DFT results

We ran DFT-r2SCAN on Co on Hf's site in HfO2 (P42/nmc) (remark: this charge state isn't settled) and found that its shortest Co–O bond length, q = -4 is 2.01 Å and its off-center displacement of Co (charge state -4) is 1.33 Å.
We ran DFT-r2SCAN on Co on Zr's site in HfZrO4 (P-1) (an ordered alloy) and found that its shortest Co–O bond length, q = +1 is 1.74 Å, its off-center displacement of Co (charge state +1) is 0.36 Å, its shortest Co–O bond length, q = -3 is 1.99 Å and its off-center displacement of Co (charge state -3) is 0.43 Å.